Within HSE06-D3(BJ)//r2SCAN+rVV10, the ligand transfer F* + SOCl2 → Cl* + SOFCl, which hands Cl to a top Hf atom (originally bonded to 5 F and 3 O) on fluorinated monoclinic HfO2(-111) surface at a F coverage of 18.3 nm⁻² (periodic surface cell, 1.31 nm² in area) (remark: r2SCAN+rVV10 missed its lab check on barriers; a higher saddle may lie on the way; other bonds change too; the barrier may be largely the molecule's release from another site; the starting site has a lower form; the surface is metastable, as it has a lower form) is found to have an intrinsic barrier from the adsorbed state of 0.98 eV, an ETS − E_separated reactants of 0.15 eV, an activation energy of the reverse reaction, measured from the adsorbed products of 0.12 eV and an overall activation energy with desorption included, taken as the largest climb from any state to a later one of 1.08 eV.

Within RPBE//r2SCAN+rVV10, the removal of one surface atom as RuF4(g) on Ru(0001) surface carrying 7.9 adsorbed fluorine atoms per nm², with no termination before adsorption (periodic surface cell, 0.76 nm² in area) (remark: not checked against measurements; an upper bound) is found to have an E_rem, lowest value among the sites found, any ligands sourced from the surface of 4.81 eV.

Within DFT (PBEsol), an Ir substitutional (Ir_{Ni}) in Ni (remark: the same calculation in RPBE missed its lab check) is found to have a V_rel of 4.7 Å³, a strain derivative of the formation energy under tensile biaxial strain in the (111) plane of -95 meV/% and a strain derivative of the defect formation energy under uniaxial tension along [100] of -18 meV/%.

An O atom (bonded to 2 Ga and 2 Zn; 3.88 Å from the defect) at interstitial H (charge -1; as a hydroxyl; nearest metals Ga at 2.4 Å, Zn at 2.6 Å, In at 2.9 Å, Zn at 3.0 Å and Zn at 3.0 Å) in a-InGaZnO (In:Ga:Zn = 1:3:2) was studied in r2SCAN meta-GGA (remark: such values missed their lab check; a learned potential made the glass; metals trap two of the electrons, and in HSE06 such forms are almost never as stable as charge +1; includes a lasting rearrangement of the glass), where its C_Q(¹⁷O) equals 3.45 MHz and its EFG asymmetry parameter η equals 0.41.

Randomly located silicon vacancy defects (V_Si) in Si2Ta [P6_222] (5% of Si sites, equivalent to 3.2 per 100 total lattice sites) was studied in DFT (PBEsol), where its density of states at the Fermi level equals 0.30 states/(eV atom).

GaN (space group P63mc) with 1.39% Ge occupancy of the Ga sites (6.1×10²⁰ Ge atoms per cm³) (periodic neutral impurities, r2SCAN lattice of the undoped host, spin-orbit coupling neglected) was studied in r2SCAN meta-GGA (remark: the same calculation in HSE06 missed its lab check), where its optical bandgap increase with EF raised rigidly in the undoped host bands to give the same electron count equals 1.088 eV, its optical effective mass of the undoped host in the rigid-band approximation at the same electron concentration equals 0.370 m0 and its unscreened plasma energy of the undoped host in the rigid-band approximation at the same electron concentration equals 1.51 eV.

adsorbed Mo((CH3)3CN) on Mo(111) was studied in rev-vdW-DF2, where its net adsorbate charge (Bader partitioning of the electron density) equals -0.72 e, its change in work function due to adsorption of one adsorbate per 1.2 nm² equals -0.51 eV and its highest-frequency harmonic mode of the adsorbate equals 3001 cm^-1.

the surface reaction SiH4_ads + Br_ads → SiH3_ads + HBr_ads on Si-terminated tetragonal WSi2(112) was studied in optB88-vdW//rev-vdW-DF2 (remark: not checked against measurements), where its ΔE of reaction with adsorbates at infinite separation equals 0.76 eV.

The reaction N-H* + AlHMe2 → N-AlMe2* + H2 (AlHMe2 = hydridodimethylaluminium) on a-Si3N4 surface bearing 4.3 NH2 groups and 4.3 NH groups per nm² (1.16 nm² of surface per supercell) was studied in r2SCAN+rVV10 (remark: not checked against measurements; its edge-sharing tetrahedra may be unusually reactive; one patch of a glass that a learned potential made; the gaseous product is hardly bound there; the slab has a lower form), where its reaction energy with the products still adsorbed, referenced to the separated reactants equals -1.25 eV.

Within HSE06 on r2SCAN geometries, an In atom (bonded to 6 O at 2.08 to 2.45 Å) in amorphous form of InGaZnO4 (defect-free, melt-quenched sample 7) (remark: such values missed their lab check, which had only other elements; a learned potential made the glass) is found to have a C_Q(¹¹⁵In) of 326 MHz.

Within RPBE//rev-vdW-DF2, the reaction TaN* → Ta* + N* on N-terminated ε-TaN(10-11) (remark: this method puts whole depositions too far uphill) is found to have a ΔE of reaction with adsorbates at infinite separation of 1.32 eV.

Within PBE0-D3(BJ)//ωB97X-D3(BJ), the gas-phase dissociative ionization e⁻ + iPr-fmd → (CH3)2CHNCH + NiPr⁺ (rearranged) + 2 e⁻ (parent molecule: the neutral radical of the N,N'-diisopropylformamidinato ligand) (remark: not checked against measurements) is found to have an Eth (thermochemical, 0 K) of 10.01 eV.

the Si(OH)2F-SiH3 + CH3CO3H reaction (aqueous Si-Si oxidation, cluster model of Si) (explicit solvation by 3 extra waters, 1 molar etchant, oxidation in more than one elementary step) was studied in LC-ωPBE-D3(BJ)/SMD//B3LYP-D4 (remark: this method missed its lab check), where its reactant-complex free energy at 25 °C, referenced to the free reactants equals 16.6 kJ mol⁻¹, its relative Gibbs free energy of TS1 (Si-O bond forming and 2 H transfers, 25 °C, separated reactants set to zero) equals 49.7 kJ mol⁻¹, its ΔG(INT) vs. separated reactants (adduct, 25 °C) equals 52.9 kJ mol⁻¹, its ΔG(TS2) vs. separated reactants (Si–O formation, Si–Si and O–O scission, H transfer, 25 °C) equals 83.1 kJ mol⁻¹ and its product-complex free energy at 25 °C, referenced to the free reactants equals -529.6 kJ mol⁻¹.

The exchange of a solute Zr atom with a neighboring Au vacancy in Au [Fm-3m] (d = 2.92 Å, Δ(x, y, z) = (0, 0.5, 0.5) in fractional coordinates) was studied in RPBE + a wind-force scattering model (remark: the same calculation in r2SCAN missed its lab check; may depend on the cell's size), where its K (= Z*w·ρ, j ∥ jump direction, negative along the electron flow) equals -362 μΩ-cm.

Within r2SCAN+rVV10//rev-vdW-DF2, the bond-breaking step that turns adsorbed CH2NH2 into adsorbed CHNH2 plus hydrogen adatom on Al/Co-terminated CoAl(110) (remark: the same calculation in rev-vdW-DF2 missed its lab check; the slab's lower magnetic state isn't used) is found to have a reaction barrier measured from the adsorbed reactant of 0.23 eV.

Within r2SCAN + T-matrix and Boltzmann transport, Na on Al's site in α-Al2O3 [R-3c] (charge -2, no free-carrier scattering, 1e20 defects/cm³) (remark: this method missed its lab check on dopants that give free carriers; the defect's scattering is probably a little low) is found to have an average rate of phonon scattering by defects at 2 THz of 0.36 ns⁻¹, an average rate of phonon scattering by defects at 3 THz of 1.8 ns⁻¹, an average rate of phonon scattering by defects at 4 THz of 6.2 ns⁻¹, an average rate of phonon scattering by defects at 6 THz of 57 ns⁻¹, an average rate of phonon scattering by defects at 8 THz of 110 ns⁻¹ and an average rate of phonon scattering by defects at 12 THz of 150 ns⁻¹.

Within DFT (PBEsol), rutile-structured TiO2 with 2 gallium substituted for titanium and 1 missing oxygen atom per 16 formula units (minimum-energy configuration among those examined, no residual stress, sp. gr. Cm) (remark: not checked against measurements) is found to have a calculated electronic band gap of 2.01 eV.

The removal of one surface atom as AlF3(g) on initially clean RuAl(110) after adsorption of 16.0 F atoms per nm² (periodic surface cell, 1.00 nm² in area) was studied in rev-vdW-DF2//r2SCAN+rVV10 (remark: not checked against measurements; a rebuilt layer, which a real surface needn't reach; an upper bound; r2SCAN+rVV10's magnetism here may be an artefact), where its E_rem, lowest value among the sites found, any ligands sourced from the surface equals 2.35 eV.

Within r2SCAN meta-GGA, N on O's site in amorphous In-Ga-Zn oxide (In:Ga:Zn = 1:2:1) (at an O site originally bonded to Ga at 1.95 Å, Ga at 1.98 Å, Zn at 2.03 Å, In at 2.16 Å) (remark: a learned potential made the glass; not checked against measurements, and a related check on crystals missed; a single hole may be bound too weakly; one site in one model) is found to have an effective U of the defect of -0.55 eV.

Within ωB97M-V/SMD//B3LYP-D4, the Si(OH)F2-SiH3 + CH3CO3H reaction (aqueous Si-Si oxidation, cluster model of Si) (explicit solvation by 3 extra waters, 1 molar etchant, oxidation in more than one elementary step) (remark: this method missed its lab check) is found to have an electronic complexation energy (reactant complex minus separated reactants) of -37.7 kJ mol⁻¹, an E_elec rel. to isolated reactants (TS1, Si-O formation/H transfer) of -15.2 kJ mol⁻¹, an electronic energy of the adduct intermediate relative to the separated reactants of -31.4 kJ mol⁻¹, an electronic energy of the second transition state relative to the separated reactants (Si-O forms, Si-Si breaks and O-O breaks) of -5.7 kJ/mol and a ΔEel(separated reactants → product complex) of -596.4 kJ mol⁻¹.

Within B3LYP-D4/C-PCM with 12 explicit outer waters, [Co(C6H5O3)(H2O)4]⁺(aq) (octahedral, quartet, ligand bound by 1 carbonyl O and 1 phenolic O; ligand, in any protonation state: maltolate) is found to have a mean bond length from Co to the ligand's phenolic O of 2.056 Å, a mean bond length from Co to the ligand's carbonyl O of 2.178 Å, a mean cobalt–oxygen distance for inner-sphere water ligands of 2.147 Å, a number of H-bonds donated by the solute to the outer waters of 8 and a hydrogen-bond number NHB (donor: outer waters, acceptor: solute) of 5.

Si3Ge (space group P-4m2) with substitutional P occupying 2.08% of the Si sublattice (7.5×10²⁰ atoms/cm³) (ordered alloy, periodic array of neutral dopants, site beside 4 Si, at the undoped r2SCAN lattice, site symmetry -42m, no spin-orbit coupling) was studied in TASK on r2SCAN geometries (remark: the same calculation in HSE06 missed its lab check; another form is close in energy, and other methods may prefer it), where its calculated band gap change of the undoped host at the same electron concentration in a jellium background equals -0.025 eV.

Within B3LYP-D4/C-PCM, the HF2⁻-induced splitting of the Si–N bond of the water-solvated silicon nitride cluster Si(NH2)2(OH)-N(SiH3)2 (plus 3 explicit H2O, etchant conc. 1 M, proceeding associatively) (remark: this method missed its lab check; probably overstates the barrier, as another protonated group would leave first; ωB97M-V's Si-N barriers are far below those from measured etch rates) is found to have a free energy rise between the two structures that determine the ωB97M-V barrier (25 °C) of 58.9 kJ mol⁻¹.

a three-Ga-backed N dangling-bond trap near the Al2SiO5-on-GaN(0001) interface (1.2 Å inside GaN from interface 2 between its (000-1) N face and Al2SiO5, Fermi level at the GaN valence band maximum, H2 molecule as reference) was studied in HSE06 hybrid DFT (remark: one site in one model; not checked against measurements), where its formation energy in charge state +1, referenced to the H-passivated site equals 1.78 eV, its formation energy in charge state 0, referenced to the H-passivated site equals 2.59 eV and its formation energy in charge state -1, referenced to the H-passivated site equals 4.24 eV.